We ran HSE06 on W on B's site in zinc-blende BP (space group F-43m) (neutral, 1 unpaired electron) (remark: rough, as its electronic state depends on the k-points; the force constants are rough) and found that its on-site force constant of W (softest direction) is 30.0 eV/Å², its on-site force constant of W (intermediate direction) is 31.7 eV/Å² and its on-site force constant of W (stiffest direction) is 31.7 eV/Å².